Q: What does LAK on r²SCAN geometries give for Br:CdS in the wurtzite (P6₃mc) structure at [Br] = 5.5×10²⁰ cm⁻³, i.e. 2.78% of the S sites (periodic array of neutral dopants, at the undoped r2SCAN+rVV10 lattice, no spin-orbit coupling) (remark: not checked against measurements)?
A: The free electrons per dopant is 1.

Task: estimate the PBEsol result for a random distribution of Ta on the Ir sublattice of iridium (space group Fm-3m) (5.8 per 100 lattice sites).
Answer: g(E_F), electronic density of states per atom at the Fermi level 0.85 states/(eV atom)

Q: What does PBEsol give for wurtzite AlN with 8.33% Ca and 8.33% Hf on the cation sublattice ((0001) film at -1% biaxial strain, one quasi-random Al40Ca4Hf4N48 cell, uniform polarization reversal through the layered hexagonal structure) (remark: not checked against measurements)?
A: The ferroelectric switching barrier is 393.1 meV per formula unit, the energy of the polarization-reversed state with respect to the starting state, for a fixed dopant arrangement is 16.1 meV per formula unit and the P_sp (half the switching charge along c) is 127.1 μC cm⁻².

Q: What does HSE06//r²SCAN+rVV10 give for the reaction 1/2 O2(g) → O(surface) on Ge(100)-(2×1), with one Cl on each dimer atom, after adsorbing 12.5 O per nm² (1.28 nm² cell) (remark: r2SCAN+rVV10 missed its lab check on metals; a rebuilt layer, which a real surface needn't reach)?
A: The average reaction energy from zero to this coverage is -2.39 eV and the mean differential reaction energy over the coverage step from 6.2 per nm² to this coverage is -2.50 eV.

Q: What does ωB97M-V//ωB97X-D3(BJ) give for the gas-phase abstraction Pt(MeCp)(CH3)3 + Br → Pt(MeCp)(CH2)(CH3)2 + HBr (remark: this method missed its lab check on transition metals' reaction enthalpies)?
A: The molar reaction enthalpy Δ_rH at T = 298 K is 59.2 kJ/mol, the free enthalpy of reaction Δ_rG at 100 °C and 1 bar is 48.3 kJ/mol, the free enthalpy of reaction Δ_rG at 200 °C and 1 bar is 44.8 kJ/mol, the free enthalpy of reaction Δ_rG at 300 °C and 1 bar is 41.2 kJ/mol and the free enthalpy of reaction Δ_rG at 400 °C and 1 bar is 37.5 kJ/mol.

Task: estimate the r2SCAN result for a freestanding (11-20) thin film (t = 1.13 nm) of molybdenum phosphide (space group P-6m2) (7 atomic layers, with 5.6 O atoms/nm² adsorbed in an ordered layer on the top face) (remark: not checked against measurements; magnetic here, unlike the bulk, perhaps spuriously).
Answer: [E(slab + n O) − E(slab) − (n/2) E(O2)]/n without ZPE -3.41 eV

Q: What does r2SCAN give for tantalum at the coincidence-lattice interface of iridium (111) with the oxygen-terminated (0001) face of α-quartz SiO2 (one solute atom per 0.83 nm², matched at 13:4 surface cells, rotated by 13.9°, SiO2 strained by -0.4% and -0.4%) (remark: not checked against measurements; an idealized interface, with no sites tried inside the SiO2; the partner has distorted; may depend strongly on the coverage)?
A: The E_seg at the most favorable segregation site, relative to a substitutional site in bulk Ir (negative if bound) is -2.46 eV.

Q: What does LAK on r²SCAN geometries give for a Zn atom (bonded to 4 O; 2.96 Å from the defect) at interstitial H (charge -1; as H on metal; nearest metals Ga at 1.6 Å, Zn at 2.5 Å, Zn at 3.0 Å, Zn at 3.1 Å and Zn at 3.2 Å) in amorphous Ga-Zn oxide (Ga:Zn = 2:1) (remark: such values missed their lab check; a learned potential made the glass; usually not the lowest form at this charge)?
A: The C_Q (e²qQ/h) of ⁶⁷Zn is 24.0 MHz.

Task: estimate the r2SCAN result for an O atom (bonded to 3 Ga; to 2 Ga without the defect; 2.98 Å from the defect) at interstitial H (charge -1; as H on metal; nearest metals Ga at 1.6 Å, In at 2.5 Å, Ga at 2.7 Å, Ga at 2.8 Å and In at 3.5 Å) in amorphous In-Ga mixed oxide with a molar In-to-Ga ratio of 1:2 (remark: such values missed their lab check; a learned potential made the glass; usually not the lowest form at this charge; includes a lasting rearrangement of the glass).
Answer: ¹⁷O quadrupolar coupling constant C_Q 5.15 MHz and EFG tensor asymmetry 0.77

Task: estimate the r²SCAN+rVV10 result for the reaction As-As + HCl → As-Cl + H-As of one molecule with one As-As bond in amorphous phase of As2Se3 (at one 2.48 Å bond picked as typical, with the attacked As bonded to 2 Se and 1 As, and the leaving As to 2 Se and 1 As at angles of 97° and 102° to the bond, with the molecule beside it, before it reacts) (remark: a learned potential made the glass).
Answer: attacked-As Bader charge 0.36 e, Bader charge on the leaving As atom 0.36 e, Bader effective charge of the Cl atom originating from the molecule -0.44 e and atoms-in-molecules (AIM) net charge of the transferred hydrogen 0.32 e

Task: estimate the binary-encounter-Bethe (BEB) theory on G0W0 levels//ωB97X-D3(BJ) result for gaseous HfF(OH)3 (name: fluorotrihydroxohafnium) (remark: not checked against measurements).
Answer: electron-impact TICS at 100 eV 11.5 Å², electron-impact TICS at 200 eV 9.90 Å², electron-impact TICS at 500 eV 6.23 Å² and electron-impact TICS at 1000 eV 3.88 Å²

Q: What does r²SCAN on HSE06 geometries give for Ru on Al's site in wurtzite AlN (space group P63mc) (charge 0, spin 1/2, about C1 symmetry, nucleus: N with 3 Al at 1.84 to 1.88 Å and 1 Ru at 2.02 Å, 2.02 Å from the atom with the most spin, the higher in isotropic coupling's size of 2 such)?
A: The ¹⁴N nuclear quadrupole coupling constant is -0.89 MHz and the N↑ − N↓ in the atom's Voronoi cell is 0.070 electrons.

Task: estimate the transition-state theory on HSE06-D3(BJ)//r²SCAN+rVV10 result for the etch step (*C)3Si• + CH2F2(g) → (*C)3SiF + CH2F(g) (the dangling bond taking F from CH2F2) on 4H-SiC(0001) surface with each topmost Si atom terminated by one H atom (0.98 nm² cell) (remark: this method missed its lab check on barriers; on the hexagonally stacked one of this polytype's two terraces; semilocal DFT tends to lower or remove radicals' barriers).
Answer: decadic logarithm of the barrier-crossing frequency per vacant site in s⁻¹ from the gas at 1 Torr and 25 °C -11.3, decadic logarithm of the barrier-crossing frequency per vacant site in s⁻¹ from the gas at 1 Torr and 250 °C -5.1, decadic logarithm of the barrier-crossing frequency per vacant site in s⁻¹ from the gas at 1 Torr and 600 °C -1.6 and log10 of the rate constant in s⁻¹ for reaction from the adsorbed state at 25 °C -3.2

Task: estimate the CCSD(T)//ωB97X-D3(BJ) result for the insertion channel of the gas-phase SiHCl + SiCl(CH3)3 reaction leading to CH3Si(CH3)2SiHCl2 (remark: the same calculation in ωB97M-V missed its lab check on activation energies).
Answer: enthalpy barrier at 298 K with respect to the free reactants on the singlet potential energy surface 23.1 kJ/mol

Task: estimate the PBEsol on rescaled r²SCAN geometries result for N_{i} in hafnium diboride (space group P6/mmm) (most stable site, N next to 2 B, N taken from NH3 with release of H2) (remark: not checked against measurements).
Answer: dissolution energy neglecting zero-point vibrations 4.73 eV and ΔE_sol (with r2SCAN ZPE correction) 4.34 eV

Task: estimate the HSE06 result for Ga on Si's site near the interface of SiO2 on the polar faces of Al0.25Ga0.75N (1.2 Å into the amorphous SiO2 from interface 2, the N face, (000-1), of Al0.25Ga0.75N against SiO2, at a site bonded to 1 N + 3 O) (remark: one site in one model; a metastable level; this method missed its lab check; includes rebonding).
Answer: defect level above the Al0.25Ga0.75N VBM for a change of charge from 0 to -1 with atoms frozen in the initial-state geometry 2.21 eV, relaxation energy after the vertical transition from charge 0 to -1 1.49 eV and configuration coordinate displacement ΔQ for the 0/-1 transition 4.4 amu^½ Å